* one Y atom on free-standing monolayer 1H-TaS2 with one Ta vacancy, where it lands: rev-vdW-DF2 (remark: the same calculation in r2SCAN+rVV10 missed its lab check) distance from the sheet's mid-plane 2.72 Å